Calculated properties

crystal; method; remark; forward barrier from the local minimum just before the transition state [eV]; reverse barrier from the local minimum just after the transition state [eV]
splitting of CHCC* into co-products CH* and C2* on the (321) face of molybdenum; non-spin-polarized r²SCAN+rVV10//rev-vdW-DF2 in VASP; "the same calculation in rev-vdW-DF2 missed its lab check; these minima needn't be the lowest"; 0.236; 0.803
splitting of CCHCCHCO* into co-products CHCCHC* and CO* on the (0001) face of ruthenium; non-spin-polarized r²SCAN+rVV10//rev-vdW-DF2; "the same calculation in rev-vdW-DF2 missed its lab check; these minima needn't be the lowest"; 0.654; 1.371
the reaction MoH(Cp)* → Mo(Cp)* + H* on β-Mo2N(001); non-spin-polarized r²SCAN+rVV10//rev-vdW-DF2; "the same calculation in rev-vdW-DF2 missed its lab check; these minima needn't be the lowest"; 0.476; 0.188
the reaction CHOH* → COH* + H* on RhAl(110); non-spin-polarized r²SCAN+rVV10//rev-vdW-DF2 in VASP; "the same calculation in rev-vdW-DF2 missed its lab check; these minima needn't be the lowest"; 0.498; 0.882
reaction CCHCHCHCC* → CCHCHCHC* + C* on Al3Sc(111); non-spin-polarized r²SCAN+rVV10//rev-vdW-DF2 in VASP; "the same calculation in rev-vdW-DF2 missed its lab check; these minima needn't be the lowest"; 0.680; 0.369